Computed values

HSE06 hybrid DFT run on Sc4Ge3 (I-43d, cubic) (remark: doubtful: the average over energy may be far from the value at the Fermi level itself, and can even change the other way) finished: density of electronic states g(E) within roughly 0.4 eV on either side of the Fermi level = 0.400 states/eV per atom
DFT-LDA run on TaMo3S7Se (P3m1, trigonal), point defect Br_S (site 3 of 7), 1-in-28 replacement finished: density of electronic states g(E) within roughly 0.4 eV on either side of the Fermi level = 0.137 states/eV per atom
r2SCAN meta-GGA run on Hf2Zr4FeSn2 (Amm2) finished: density of electronic states g(E) within roughly 0.4 eV on either side of the Fermi level = 0.895 states/eV per atom, E_mix (ref. Zr6FeSn2 and Hf6FeSn2, both P-62m) = 24.27 meV per atom
r2SCAN meta-GGA run on V3CrMn (C2/c, monoclinic), point defect Cu_Mn, 1-in-6 replacement finished: density of electronic states g(E) within roughly 0.4 eV on either side of the Fermi level = 0.717 states/eV per atom
optB88-vdW run on LuNiGa2 (Cmcm, orthorhombic) finished: density of electronic states g(E) within roughly 0.4 eV on either side of the Fermi level = 0.402 states/eV per atom
HSE06 hybrid DFT run on WC-type niobium nitride, point defect Y_Nb, 1-in-18 replacement finished: density of electronic states g(E) within roughly 0.4 eV on either side of the Fermi level = 0.209 states/eV per atom
AM05 run on B2 TiRu (Pm-3m) finished: density of electronic states g(E) within roughly 0.4 eV on either side of the Fermi level = 0.290 states/eV per atom
HSE06 hybrid DFT run on ScRh2NiB (P4/mmm, tetragonal) finished: density of electronic states g(E) within roughly 0.4 eV on either side of the Fermi level = 0.055 states/eV per atom
DFT (PBEsol) run on Co5Pt2Pd (Pmm2, orthorhombic), point defect Ga_Pt (next to 6 Co, 4 Pd and 2 Pt), 1-in-8 replacement finished: density of electronic states g(E) within roughly 0.4 eV on either side of the Fermi level = 1.101 states/eV per atom, spin polarisation of the electronic states near the Fermi level = -55.79 %, net spin magnetic moment per cell = 37.67 μB, maximum local spin moment = 1.791 μB
r2SCAN meta-GGA run on HfIrCuAl (F-43m), V substituting for Hf, 1 in 8 finished: density of electronic states g(E) within roughly 0.4 eV on either side of the Fermi level = 0.531 states/eV per atom
r2SCAN meta-GGA run on RhNiCu2 (I-4m2, tetragonal), point defect Pt_Rh, 1-in-8 replacement finished: density of electronic states g(E) within roughly 0.4 eV on either side of the Fermi level = 0.805 states/eV per atom, spin polarisation of the electronic states near the Fermi level = -47.24 %, net spin magnetic moment per cell = 11.2 μB, maximum local spin moment = 0.824 μB
rev-vdW-DF2 run on SrAuZn2Sn (I4mm), Ge substituting for Sn, 20% Ge finished: density of electronic states g(E) within roughly 0.4 eV on either side of the Fermi level = 0.355 states/eV per atom
OFR2 run on Ti5Mo2C7 (R-3m, rhombohedral), vanadium replacing titanium (site 1 of 3), with 20% vanadium finished: density of electronic states g(E) within roughly 0.4 eV on either side of the Fermi level = 0.334 states/eV per atom
MS-B86bl run on Co16Ga15Ni (Fm-3m, cubic) finished: density of electronic states g(E) within roughly 0.4 eV on either side of the Fermi level = 0.578 states/eV per atom
DFT (PBEsol) run on SrAuZn3 (I4mm, tetragonal), point defect Va_Sr[0], simulation box of 25 atoms finished: density of electronic states g(E) within roughly 0.4 eV on either side of the Fermi level = 0.464 states/eV per atom
r²SCAN+SOC run on Ca2RhAl3 (R-3m, rhombohedral) finished: density of electronic states g(E) within roughly 0.4 eV on either side of the Fermi level = 0.473 states/eV per atom
DFT (PBEsol) run on SrMg11Pt (C2/m), Ca substituting for Sr, 1 in 4 finished: density of electronic states g(E) within roughly 0.4 eV on either side of the Fermi level = 0.496 states/eV per atom
OFR2 run on BaPt2Zn4 (P4_2/mnm, tetragonal) finished: density of electronic states g(E) within roughly 0.4 eV on either side of the Fermi level = 0.298 states/eV per atom
r2SCAN meta-GGA run on CaPtCuGa2 (I-4m2, tetragonal), point defect Ga_Cu[0], simulation box of 25 atoms finished: density of electronic states g(E) within roughly 0.4 eV on either side of the Fermi level = 0.427 states/eV per atom
r2SCAN meta-GGA run on Y2Ni3TiGe4 (P-4m2, tetragonal) finished: density of electronic states g(E) within roughly 0.4 eV on either side of the Fermi level = 0.463 states/eV per atom
WC run on Sc14HfTi (Amm2, orthorhombic), point defect Hf_i[0], simulation box of 32 atoms finished: density of electronic states g(E) within roughly 0.4 eV on either side of the Fermi level = 1.503 states/eV per atom
DFT (PBEsol) run on Ti2WRu6Al3 (P-3m1) finished: density of electronic states g(E) within roughly 0.4 eV on either side of the Fermi level = 0.507 states/eV per atom
DFT-LDA run on HfRh2Cu (P4/mmm), neutral O interstitial, 32-atom cell finished: density of electronic states g(E) within roughly 0.4 eV on either side of the Fermi level = 0.763 states/eV per atom
HSE06 hybrid DFT run on Y2NO (R-3m, rhombohedral), point defect C_N, 1-in-7 replacement finished: density of electronic states g(E) within roughly 0.4 eV on either side of the Fermi level = 0.212 states/eV per atom